According to DFT (r2SCAN), gallium replacing cobalt (Ga_Co) (next to 4 Co, 4 Pd and 4 Pt) in tetragonal Co4Pt3Pd intermetallic (P4/mmm) (dopant: Ga, 25%) has a density of states within about 0.4 eV of the Fermi level of 0.697 states/eV per atom, a spin polarisation near the Fermi level of -61.33 %, a net spin moment of the cell of 7.319 μB and a largest spin moment on one atom of 2.200 μB.
At the DFT (LDA) level, a substitutional zinc atom (Zn_Fe) in γ-Fe (1 in every 27 substituted) shows a density of states within about 0.4 eV of the Fermi level of 1.730 states/eV per atom, a spin polarisation near the Fermi level of -11.35 %, a net spin moment of the cell of 60.46 μB and a largest spin moment on one atom of 2.357 μB.